DFT results

* monoclinic Zr4PdPtSi4 [C2/m]: PET-OMat-S (machine-learned potential) VRH shear modulus G 87.12 GPa, modulus of elasticity (Hill average) 217.8 GPa, maximum phonon frequency at Γ (simulation cell) 416.2 cm^-1, mixing energy relative to Zr2PtSi2 and Zr2PdSi2 in the Immm structure -0.217 meV per atom, Poisson's ratio (Voigt–Reuss–Hill average) 0.250, speed of sound (longitudinal, polycrystalline) 5.885 km s⁻¹
* hexagonal NaGeAs [P6_3mc]: PBEsol VRH shear modulus G 23.73 GPa, modulus of elasticity (Hill average) 58.67 GPa, elastic modulus C11 91.29 GPa, elastic modulus C12 20.86 GPa, elastic modulus C13 17.95 GPa